First-principles data

[HSE06 hybrid DFT] interstitially incorporated Ge close to where the HfO2/SiO2 stack meets a strained Si0.75Ge0.25(001) layer pseudomorphic to Si, 0.3 Å into the Si0.75Ge0.25 from interface 4, the lower (001) face of Si0.75Ge0.25 against SiO2, bonded to 3 Ge + 2 Si at charge +2, bonded to 1 Ge + 1 H + 1 Si at charge -1 (remark: one site in one model; shallow levels aren't counted; the defect moves or rebonds away from this site): stable charge from the valence band maximum to the conduction band minimum of Si0.75Ge0.25 = 0.00 e
[HISS] Si vacancy holding 4 added H near the interface of SiO2 on Si0.75Ge0.25(001) with the in-plane lattice of Si, d_int = 3.5 Å (in Si0.75Ge0.25, from interface #1) (remark: one site in one model; shallow levels aren't counted): stable charge from the valence band maximum to the conduction band minimum of Si0.75Ge0.25 = 0.00 e